Simulation summary

When tetragonal B3C5Hf8 [I4/mmm, #139] is calculated with r2SCAN meta-GGA (remark: doubtful), the energy of mixing from HfC and HfB in the Fm-3m structure is 25.01 meV/atom.
When epsilon-Al8Fe5 is calculated with r2SCAN meta-GGA, the lattice constant a is 8.766 Å.
We ran DFT (PBEsol) on the tetragonal Pt8V(110) surface [I4/mmm, #139] (5.9 Å film) and found that its surface energy is 2.1 J/m².
We ran HSE06+D3(BJ) on a two-dimensional structure of tetragonal Pd5Se2Sn [I4/mmm, #139] (1 layer) (remark: doubtful) and found that its density of states within about 0.2 eV of the Fermi level is 0.353 states/eV per atom.
When a neutral Pb interstitial in RuCoPbO6 [P312] (27-atom cell) is calculated with DFT (PBEsol), the density of states within about 0.4 eV of the Fermi level is 0.507 states/eV per atom, the spin polarisation near the Fermi level is 0.09 %, the net spin moment of the cell is 2.507 μB and the largest spin moment on one atom is 0.423 μB.
When Ag_i⁰ in triclinic AgCa2O6Te [P1, #1] (30-atom cell) is calculated with mBEEF, the density of states within about 0.4 eV of the Fermi level is 0.211 states/eV per atom.
We ran TM on Cd_Zn (next to 4 Hf, 4 Y and 3 Zn) in rhombohedral Hf3Y2Zn2 [R3m, #160] (1 in 8) and found that its density of states within about 0.4 eV of the Fermi level is 0.719 states/eV per atom.
We ran HSE06 hybrid DFT on V_Si⁰ in orthorhombic SiZnZr2 [Amm2, #38] (28-atom cell) and found that its density of states within about 0.4 eV of the Fermi level is 0.556 states/eV per atom.
When a two-dimensional structure of triclinic F4GeMg [P1, #1] (2 layers) is calculated with r2SCAN+rVV10, the ionization energy is 7.0 eV.
When a neutral I-on-As antisite in Cd4AsSe2I [I-42m] (32-atom cell, from the pure elements) is calculated with r2SCAN+D3(BJ)-ATM (remark: doubtful: it includes the strain energy of another functional's geometry), the formation energy is 1.4 eV.
When Br_O (2-fold site) in trigonal Ba5O14V5 [P-3m1, #164] (1 in 14) is calculated with r2SCAN meta-GGA, the net spin moment of the cell is 8 μB and the largest spin moment on one atom is 1.894 μB.
When the orthorhombic AgAu3Sn2(100) surface [Cmcm, #63] (12.0 Å film) is calculated with vdW-DF3-opt2 (remark: doubtful: it includes the strain energy of another functional's geometry), the surface energy is 0.6 J/m².
When triclinic BaCuSbSe3 [P-1, #2] is calculated with HSE06 hybrid DFT, the calculated widest gap near the Fermi level is 1.286 eV and the calculated gap between filled and empty levels is 1.286 eV.
When triclinic AgAu3Hg4S4 [P-1, #2] is calculated with MACE-MPA-0 (machine-learned potential), the bulk modulus is 24 GPa.
We ran HSE06 hybrid DFT on As_i⁰ in orthorhombic As4In7P3 [Imm2, #44] (28-atom cell) and found that its calculated widest gap near the Fermi level is 0.363 eV and its calculated gap between filled and empty levels is 0.000 eV.
We ran PET-OMAD-S (machine-learned potential) on Mg3La3Ir2Au [P-62m] and found that its formation energy is -0.7 eV per atom.